DFT results

[rev-vdW-DF2] reaction CCHCH2CC* + O* → CCHCHCC* + OH* on the Ru(0001) surface (remark: this method missed its lab check): transition-state energy relative to the separately adsorbed reactants = 1.59 eV
[r²SCAN+rVV10//rev-vdW-DF2] elementary step cyclo[C(CH2CH2)CHCHCHCH]* + O* -> cyclo[C(CHCH2)CHCHCHCH]* + OH* on the Mo(110) surface (remark: the same calculation in rev-vdW-DF2 missed its lab check): transition-state energy relative to the separately adsorbed reactants = 1.16 eV
[optB88-vdW//rev-vdW-DF2] reaction CCH2CHC* + O* → CCHCHC* + OH* on the Rh(211) surface (remark: the same calculation in rev-vdW-DF2 missed its lab check): transition-state energy relative to the separately adsorbed reactants = 0.92 eV